Computed values

With RPBE//rev-vdW-DF2, we obtain for the reaction Rh(C2H4)2(acac)* → Rh(CH3C(O)CHC(CH2)O)(C2H4)2* + H* on Rh(211) precovered with 4.5 Si per nm² (1.78 nm² cell, acac: acetylacetonate) an activation barrier from the adsorbed reactant of 0.72 eV and an energy of the transition state relative to the gas-phase reactant of 0.81 eV.
With RPBE//rev-vdW-DF2, we obtain for the reaction Ti(CH3)2Cp2* → Ti(CH2)(CH3)Cp2* + H* on Si-terminated C54-TiSi2(111) precovered with 17.6 Ti per nm² (periodic surface cell of 1.82 square nanometres) (remark: the program warned about an electronic state; it may split as it lands) an activation barrier from the adsorbed reactant of 0.32 eV.
Calculations on the reaction Ti(N(CH3)2)2Cl2* → Ti(N(CH3)2)Cl2* + N(CH3)2* on Al-terminated Al3Ti(110) precovered with 7.1 CH3 per nm² (1.4 nm² cell) with r²SCAN+rVV10//rev-vdW-DF2 (remark: the same calculation in rev-vdW-DF2 missed its lab check on clean surfaces' barriers; an adsorbed state may be short-lived; the layer has a lower arrangement that the search missed; the layer rearranges into a higher form than its reference, and a lower one may exist; the search may have missed a lower arrangement of the layer; the layer is metastable; only an estimate, as no saddle converged) yield an activation barrier from the adsorbed reactant of 2.95 eV.
With optB88-vdW//rev-vdW-DF2, we obtain for the reaction H2* → 2 H* on Al-terminated RuAl(100) precovered with 3.7 N(CH3)2 per nm² (periodic surface cell of 1.07 square nanometres) (remark: the same calculation in rev-vdW-DF2 missed its lab check on clean surfaces' barriers; the layer rearranges into a lower form than its reference; the layer has a lower arrangement that the search missed; counts from the reactant's rearranged layer) an activation barrier from the adsorbed reactant of 0.98 eV.
Calculations on the reaction SiH3OCH3* → SiH2OCH3* + H* on Si-terminated HfSi(210) (axes b < c < a) with optB88-vdW//rev-vdW-DF2 (remark: the same calculation in rev-vdW-DF2 missed its lab check) yield an activation barrier from the adsorbed reactant of 0.16 eV and an energy of the transition state relative to the gas-phase reactant of -1.48 eV.
With optB88-vdW//rev-vdW-DF2, we obtain for the dissociation step *CH$_2$CC → *CH$_2$ + *C2 on the (0001) facet of Ti$_5$Si$_3$ terminated by both Si and Ti (remark: the same calculation in rev-vdW-DF2 missed its lab check; the program warned about an electronic state) an activation barrier from the adsorbed reactant of 1.00 eV.
With rev-vdW-DF2, we obtain for the reaction Si3H8* → SiH3SiHSiH3* + H* on Ni/Si-terminated NiSi(111) precovered with 1.9 acac per nm² (1.54 nm² cell, acac: acetylacetonate) (remark: this method missed its lab check on clean surfaces' barriers; an adsorbed state may be short-lived) an activation barrier from the adsorbed reactant of 0.01 eV.
Calculations on the reaction SiH3N(CH3)2* → N(CH3)2* + SiH3* on Ni-terminated δ-Ni2Si(100) (axes b < a < c) precovered with 22.9 Ni per nm² (periodic surface cell of 1.05 square nanometres) with rev-vdW-DF2 (remark: this method missed its lab check on clean surfaces' barriers; a pose with a barely broken bond is lower; an adsorbed state may be short-lived; it may split as it lands) yield an activation barrier from the adsorbed reactant of 1.18 eV.
With r²SCAN+rVV10//rev-vdW-DF2, we obtain for the reaction HfH(cyclo[CCHCHCHCH])Cp(NH)Cl* → HfHCp(NH)Cl* + cyclo[CCHCHCHCH]* on Hf/N-terminated HfN(100) (remark: the same calculation in rev-vdW-DF2 missed its lab check; the saddle has no imaginary mode on a rigid slab) an activation barrier from the adsorbed reactant of 1.74 eV.
Calculations on the reaction Ru(chd)(CO)$_3$* → Ru(CO)$_3$* + chd* on Ru(10$\bar{1}$5) (chd: 1,3-cyclohexadiene) with RPBE//rev-vdW-DF2 (remark: the barrier may be far too high, as the path may not begin at the reactant's lowest pose; it probably has a faster way to split; DFT didn't follow the whole path) yield an activation barrier from the adsorbed reactant of 1.38 eV.
With rev-vdW-DF2, we obtain for adsorbed CF$_2$CCHC(CF$_2$)O → adsorbed CFCCHC(CF$_2$)O + adsorbed F on θ-CuAl$_2$(101) with Al/Cu termination (remark: this method missed its lab check) an activation barrier from the adsorbed reactant of 0.41 eV.
With rev-vdW-DF2, we obtain for the elementary step Mo(N(CH$_3$)$_2$)4(ads) → Mo(N(CH$_3$)$_2$)3(ads) + N(CH$_3$)$_2$(ads) on an Mo(321) surface precovered by 5.4 Si per nm² (periodic surface cell of 1.67 square nanometres) (remark: this method missed its lab check on clean surfaces' barriers; the barrier may be too high, as the path starts above the reactants' lowest state; only an estimate, as no saddle converged) an activation barrier from the adsorbed reactant of 0.78 eV and an energy of the transition state relative to the gas-phase reactant of -0.50 eV.
Calculations on the elementary step CH$_3$Cl* → CH$_3$* + Cl* on the Al/Cu-terminated η2-CuAl(001) surface, with cell axes ordered b < c < a with r²SCAN+rVV10//rev-vdW-DF2 (remark: the same calculation in rev-vdW-DF2 missed its lab check) yield an activation barrier from the adsorbed reactant of 0.47 eV and an energy of the transition state relative to the gas-phase reactant of -0.02 eV.
With rev-vdW-DF2, we obtain for SiBrI$_3$(ads) → SiBrI$_2$(ads) + I(ads) on Si-terminated Mo$_5$Si$_3$(110) (remark: this method missed its lab check; the barrier may be too low, as DFT didn't follow the whole path) an activation barrier from the adsorbed reactant of 0.27 eV and an energy of the transition state relative to the gas-phase reactant of -2.33 eV.
Calculations on the reaction Si2Cl6* → SiCl2SiCl3* + Cl* on Si-terminated tetragonal MoSi2(112) precovered with 3.0 (Cp) per nm² (periodic surface cell of 1.65 square nanometres) with optB88-vdW//rev-vdW-DF2 (remark: the same calculation in rev-vdW-DF2 missed its lab check on clean surfaces' barriers; the layer rearranges into a higher form than its reference, and a lower one may exist; the search may have missed a lower arrangement of the layer) yield an activation barrier from the adsorbed reactant of 0.92 eV and an energy of the transition state relative to the gas-phase reactant of 0.07 eV.
With optB88-vdW//rev-vdW-DF2, we obtain for H$_2$* dissociation to 2 H* on acac/Ir(211) at 2.2 acac/nm² (1.82 nm² cell, acac: acetylacetonate) (remark: the same calculation in rev-vdW-DF2 missed its lab check on clean surfaces' barriers; it may split as it lands; the saddle is mainly another motion than the bond's breaking) an activation barrier from the adsorbed reactant of 0.23 eV.
With RPBE//rev-vdW-DF2, we obtain for the dissociation step *Co(CH$_2$CHCH$_2$)(CO)$_2$ → *Co(CH$_2$CHCH$_2$)(CO) + *CO on the (110) facet of CoSi$_2$ terminated by both Co and Si (remark: the saddle is mainly another motion than the bond's breaking) an activation barrier from the adsorbed reactant of 0.64 eV.
With r²SCAN+rVV10//rev-vdW-DF2, we obtain for the reaction H2* → 2 H* on Al/Ni-terminated NiAl(110) precovered with 14.9 H per nm² (0.94 nm² cell) (remark: the same calculation in rev-vdW-DF2 missed its lab check on clean surfaces' barriers; DFT didn't follow the whole path) an activation barrier from the adsorbed reactant of 0.37 eV and an energy of the transition state relative to the gas-phase reactant of 0.27 eV.
Calculations on the reaction CH$_3$Br* → CH$_3$* + Br* on Al-terminated D023-ZrAl$_3$(110) with optB88-vdW//rev-vdW-DF2 (remark: the same calculation in rev-vdW-DF2 missed its lab check) yield an activation barrier from the adsorbed reactant of 0.23 eV and an energy of the transition state relative to the gas-phase reactant of -0.23 eV.
Calculations on H transfer to the surface (SiH$_2$Cl$_2$* → SiHCl$_2$* + H*) on the Si-terminated (112) slab of tetragonal WSi$_2$ with a preadsorbed O layer of 12.9 atoms nm⁻² (periodic surface cell of 1.24 square nanometres) with r²SCAN+rVV10//rev-vdW-DF2 (remark: the same calculation in rev-vdW-DF2 missed its lab check on clean surfaces' barriers; the surface itself rearranges; the barrier may be too high, as the path starts above the reactants' lowest state; the layer rearranges into a higher form than its reference, and a lower one may exist; may include a further rebuilding of the surface) yield an activation barrier from the adsorbed reactant of 1.98 eV and a reverse activation barrier from the separately adsorbed products of 2.40 eV.
With RPBE//rev-vdW-DF2, we obtain for the reaction HCl* → Cl* + H* on Al/Rh-terminated RhAl(110) precovered with 6.9 Cl per nm² (1.01 nm² cell) (remark: an adsorbed state may be short-lived; the reactant is unbound in this method, so this means little) an activation barrier from the adsorbed reactant of 0.40 eV.
Calculations on the reaction SiBrI2* → SiI2* + Br* on Si-terminated ZrSi2(021) (axes c < a < b) with optB88-vdW//rev-vdW-DF2 (remark: the same calculation in rev-vdW-DF2 missed its lab check) yield an activation barrier from the adsorbed reactant of 0.44 eV.
Calculations on the reaction SiH3CH3* → CH3* + SiH3* on Si-terminated IrSi(011) (axes b < a < c) precovered with 8.9 CH3 per nm² (periodic surface cell of 1.57 square nanometres) with rev-vdW-DF2 (remark: this method missed its lab check on clean surfaces' barriers; the layer rearranges into a lower form than its reference; the layer has a lower arrangement that the search missed; the barrier may be too high, as the path starts above the reactants' lowest state; counts from the reactant's rearranged layer; the top may be too high, as its layer is in a higher form than the reactant's; the barrier may be too low, as DFT didn't follow the whole path) yield an activation barrier from the adsorbed reactant of 2.90 eV.
With optB88-vdW//rev-vdW-DF2, we obtain for the Al(CH$_3$)Cl* fragmentation step giving AlCl* + CH$_3$* on an Co(0001) slab (remark: the same calculation in rev-vdW-DF2 missed its lab check) an activation barrier from the adsorbed reactant of 0.42 eV.
Calculations on cyclo[CCHCH(O)CHCH]_ad → CHCCHCHCHO_ad on the (111) surface of Pt with RPBE//rev-vdW-DF2 yield an activation barrier from the adsorbed reactant of 0.79 eV.
Calculations on SiH$_3$CH$_3$* dissociation to SiH$_2$CH$_3$* + H* on the Co/Si termination of CoSi(100), Cp-precovered at 1.9 nm⁻² (periodic surface cell of 1.56 square nanometres) with r²SCAN+rVV10//rev-vdW-DF2 (remark: the same calculation in rev-vdW-DF2 missed its lab check on clean surfaces' barriers; it may split as it lands; the slab's lower magnetic state isn't used) yield an activation barrier from the adsorbed reactant of 0.15 eV.
With r²SCAN+rVV10//rev-vdW-DF2, we obtain for the reaction SiH2Cl2* → SiH2Cl* + Cl* on Si-terminated PtSi(011) (axes b < a < c) precovered with 6.3 Cl per nm² (1.58 nm² cell) (remark: the same calculation in rev-vdW-DF2 missed its lab check on clean surfaces' barriers; the surface itself rearranges; the barrier may be too high, as the path starts above the reactants' lowest state; the layer rearranges into a higher form than its reference, and a lower one may exist) an activation barrier from the adsorbed reactant of 2.38 eV.
Calculations on the reaction Ni(Me-amd)* → Ni* + Me-amd* on Al-terminated Ni2Al3(10-11) (Me-amd: N,N'-dimethylacetamidinate) with rev-vdW-DF2 (remark: this method missed its lab check) yield an activation barrier from the adsorbed reactant of 0.57 eV.
With rev-vdW-DF2, we obtain for the formation of Mo(NH$_3$)P(PF$_3$)$_2$* and PF$_3$* from Mo(NH$_3$)P(PF$_3$)$_3$* on the Mo/N-terminated (001) facet of β-phase Mo$_2$N (remark: this method missed its lab check) an activation barrier from the adsorbed reactant of 0.92 eV.
Calculations on the reaction SiH3Cl* → SiH2Cl* + H* on Ru/Si-terminated CsCl-type RuSi(110) precovered with 13.4 O per nm² (0.97 nm² cell) with RPBE//rev-vdW-DF2 (remark: the surface itself rearranges; the layer rearranges into a lower form than its reference; it may split as it lands; the layer has a lower arrangement that the search missed; counts from the reactant's rearranged layer; may include a further rebuilding of the surface; the reactant is unbound in this method, so this means little) yield an activation barrier from the adsorbed reactant of 2.21 eV.
With RPBE//rev-vdW-DF2, we obtain for the reaction Al(CH$_3$)$_2$Cl* → Al(CH$_3$)Cl* + CH$_3$* on Al/Ir-terminated IrAl(110) precovered with 9.8 F per nm² (periodic surface cell of 1.02 square nanometres) (remark: the surface itself rearranges; the layer rearranges into a higher form than its reference, and a lower one may exist; an adsorbed state may be short-lived; it may split as it lands; the layer has a lower arrangement that the search missed; the barrier may be too high, as the path starts above the reactants' lowest state; the saddle has no imaginary mode on a rigid slab; the search may have missed a lower arrangement of the layer; may include a further rebuilding of the surface; an earlier saddle may be higher; further bonds break past the saddle) an activation barrier from the adsorbed reactant of 0.50 eV.